When the second transition state in the aqueous cleavage of the Si-N bond of Si(NHSiH3)(OH)2-NHSiH3 (a cluster model of silicon nitride) by HF2⁻ (3 further explicit waters, etchant at 1 mol/L, associative path; at this point: 2 H transfers) is calculated with B3LYP-D4/C-PCM, the Si-N distance (bond to the leaving group) is 1.736 Å and the magnitude of the imaginary frequency is 734 cm-1.
When the first intermediate in the aqueous cleavage of the Si-N bond of SiF2-NH in the ring SiF2NH(SiH2NH)3 (a cluster model of silicon nitride) by H3PO4 (3 further explicit waters, etchant at 1 mol/L, associative path; at this point: adduct) is calculated with B3LYP-D4/C-PCM, the Si-N distance (bond to the leaving group) is 1.709 Å, the Si-O distance (new bond) is 1.770 Å and the angle between the new bond and the bond to the leaving group is 89 degrees.